Calculations on the (100) surface of BaCuCoAs2 (I-4m2) (4.1 Å film) with PET-OMat-S (machine-learned potential) yield a surface energy of 0.58 J/m2.
With PBEsol, we obtain for tetragonal IrCoNiAl3 (P4mm, #99) a lattice constant a of 2.916 Å and a lattice constant c of 8.603 Å.
With PBE, we obtain for ScAl5N6 (R32) a lattice constant a of 5.875 Å and a lattice constant c of 12.74 Å.
With r2SCAN, we obtain for trigonal Pd2AgSn2 (11-20) (P3m1, #156) (8.9 Å film) (remark: doubtful: it includes the strain energy of another functional's geometry) a surface energy of 0.89 J/m2.
Calculations on Sb substituting for Si (site 2 of 2) in CoNiSi2 (Pmn21) (under -1.5% of biaxial strain in the (100) plane (on the ordered crystal's own axes), 25% Sb) with PBEsol yield a lattice constant a of 3.515 Å, a lattice constant b of 5.088 Å, a lattice constant c of 5.634 Å, a mean distance from the doped site to its 8 nearest neighbours of 2.569 Å and a change in volume per atom of 9.004 %.
Calculations on trigonal Li2SnN2 (10-11) (P-3m1, #164) (7.6 Å film) with PBEsol (remark: doubtful: it includes the strain energy of another functional's geometry) yield a surface energy of 0.87 J/m2.
With MACE-MPA-0 (machine-learned potential), we obtain for orthorhombic HfTiO4 (010) (P2_12_12, #18) (7.6 Å film) a surface energy of 1.11 J/m2.
Calculations on a (110) film of ZnS (about 10 Å thick, with Se for the outermost S) with HSEsol yield an ionization potential of 6.38 eV.
Calculations on Zn_Ag in monoclinic AgAl6 (C2/m, #12) (1 in 4) with PBEsol (remark: doubtful) yield a density of states within about 0.4 eV of the Fermi level of 0.375 states/eV per atom.
With MACE-MPA-0 (machine-learned potential), we obtain for CoCu2 (I4/mmm) an elastic constant C44 of 94.03 GPa, a Poisson's ratio (Hill average) of 0.323, a longitudinal speed of sound in a polycrystal of 5.051 km/s, a transverse speed of sound in a polycrystal of 2.581 km/s and an elastic Debye temperature of 380.1 K.
With MACE-MPA-0 (machine-learned potential), we obtain for the (110) surface of stishovite (SiO2) (P42/mnm) (12.0 Å film) a surface energy of 0.96 J/m2. Measurements on SiO2 (amorphous) find a mean surface energy of 0.26 J/m² (siloxane (Si-O-Si) surface).
Calculations on RuRh2PtAl4 (P4mm) with PBE yield a density of states within about 0.4 eV of the Fermi level of 0.276 states/eV per atom.